DFT results

* monoclinic Sr2Sb2O7 in C2/m, #12: GGA-PBEsol E_f -2.04 eV per atom
* ScAlO3 in P21/m: r²SCAN bulk modulus B 160 GPa; vs measured: ScAlO3 (orthorhombic perovskite, Pnma): bulk modulus = 218 GPa (298 K)
* tetragonal Pd3FePt4 in P4/mmm, #123: PET-OMat-S (machine-learned potential) E_f -0.12 eV per atom
* FeIr3 in Pm-3m, on the lattice of UIr3: GGA-PBEsol theoretical E_g 0.00 eV
* Pb2Hg2Se3Te in P3m1: GGA-PBEsol E_f -0.31 eV per atom
* YCuSTe in R-3m: rev-vdW-DF2 E_f -1.21 eV per atom
* trigonal Ti2SnZrS8 in P3m1, #156: r²SCAN+rVV10 ρ 3.680 g cm⁻³, mean nearest-neighbour distance 2.498 Å, a 3.551 Å, c lattice constant 23.23 Å, ⟨d_NN⟩ (Zr site, 6-fold coordination) 2.540 Å
* hexagonal LuZnSn in P63/mmc, #194: MACE-MPA-0 (machine-learned potential) mean atomic volume 21.8 A^3/atom